Calculated properties

bare TiN(100), surface Ti atom (bonded to 5 N, and to N of the adsorbate; level with the adsorbate-free surface's top heavy atom; one of 3 alike) beside intact adsorbed Ta(NMe2)5, coverage 0.86 per nm²
functional: RPBE ΔSCF on r2SCAN+rVV10 geometries
remark: its lab check passed, but had no case like this
binding energy offset of the titanium 2p3/2 photoemission peak from the substrate's own peak: 0.15 eV

bare (001) surface of C54-TiSi₂, surface Ti atom (bonded to H and 7 Si, and to N and Si of the adsorbate; 0.1 Å above the adsorbate-free surface's top heavy atom) beside reacted trisilylamine (split into H8NSi3 (on Si and Ti) and H (on Si and Ti)), 0.64 nm⁻² coverage
functional: RPBE ΔSCF on r2SCAN+rVV10 geometries
remark: its lab check passed, but had no case like this; the thin slab distorts; the surface is metastable, as it has a lower form; other products may be lower
binding energy offset of the titanium 2p3/2 photoemission peak from the substrate's own peak: 0.59 eV

O(2×2)/Ru(0001) surface with hcp-site O at 1/4 ML coverage, Ti atom (bonded to 4 Cl, and to O and Ru of the surface) of intact adsorbed TiCl4, 0.99 nm⁻² coverage
functional: RPBE ΔSCF on r2SCAN+rVV10 geometries
remark: not checked against measurements; partly dissociated, with a bond stretched by over 18%; at best metastable, as a reacted form is lower; a bond of the surface opens; less sure for a transition metal in a compound
ΔEB(Ti 2p3/2) relative to Ti bound to 4 Cl in TiCl₄(g), with the adsorbate-free work function φ added to the Fermi-referenced EB: -4.24 eV

bare anatase TiO2(101), surface Ti atom (bonded to 5 O, and to O of the adsorbate; 0.5 Å below the adsorbate-free surface's top heavy atom) beside the adsorbed product of the step MoO2Cl* → MoO2* + Cl* (earlier: MoO2Cl2 dissociates at its bond to Cl), coverage 0.86 per nm²
functional: PBEsol ΔSCF on r2SCAN+rVV10 geometries
remark: its lab check passed, but had no case like this; the product may have lower forms; less sure for a transition metal in a compound
binding energy offset of the titanium 2p3/2 photoemission peak from the substrate's own peak: -0.05 eV

amorphous SiO₂ bearing 4.1 OH groups per square nanometer, Ti atom (bonded to 4 I, and to 2 O of the surface) of intact adsorbed TiI4, 0.69 nm⁻² coverage
functional: PBEsol ΔSCF on r2SCAN+rVV10 geometries
remark: not checked against measurements; one small patch, and a learned potential made the glass; the surface is metastable, as it has a lower form; less sure for a transition metal in a compound
core-level Ti 2p3/2 binding-energy shift (relative to Ti bonded to 4 I in gaseous titanium tetraiodide): -0.76 eV